Q: What does DFT (PBEsol) give for GaAlO<sub>3</sub> in Cm, no. 8?
A: The heat of formation is -2.53 eV per atom.

Task: estimate the DFT (PBE) result for bronze-phase titanium dioxide (remark: doubtful: it includes the strain energy of another functional's geometry).
Answer: heat of formation -3.04 eV per atom
In the lab, TiO2 (rutile, P42/mnm) shows a formation enthalpy of -944.75 kJ/mol (298 K, internally consistent dataset, optimised value).

Task: estimate the DFT (PBEsol) result for CsRbZn2Br6 in P-6m2.
Answer: heat of formation -1.36 eV per atom

Q: What does DFT (PBE) give for Fe2ScIn3S8 in R-3m?
A: The heat of formation is -0.70 eV per atom.

Q: What does DFT (PBEsol) give for Y<sub>3</sub>AlF<sub>12</sub> in Im-3m, no. 229?
A: The heat of formation is -3.92 eV per atom.

Q: What does DFT (PBEsol) give for In5GaAs3Sb3 in Pm?
A: The heat of formation is -0.11 eV per atom.

Task: estimate the r2SCAN meta-GGA result for Al<sub>2</sub>InB<sub>3</sub>Sb<sub>5</sub>As in P1, no. 1.
Answer: heat of formation 0.19 eV per atom

Q: What does MACE-MPA-0 (machine-learned potential) give for an isolated sheet of La<sub>2</sub>C<sub>2</sub>IBr in Cm, no. 8 (1L) (remark: doubtful: it includes the strain energy of another functional's geometry)?
A: The heat of formation is -1.15 eV per atom.